Simulation summary

According to WC, a 2D slab of CoO2 (cobalt oxide) (uniaxially strained in-plane by +3.2%, normal to a shortest lattice vector, remaining dimensions unchanged) has a DOS near EF (about ±0.2 eV) of 0.691 states/eV per atom, a spin polarisation near the Fermi level of -81.63 % and a largest atomic spin magnetic moment of 0.740 μB.
At the vdW-DF-cx level, AlB2-type TaB2 (No. 191) shows a DOS near EF (about ±0.2 eV) of 0.331 states/eV per atom and a mean Fermi velocity ⟨vF⟩ of 8.759 10⁵ m/s.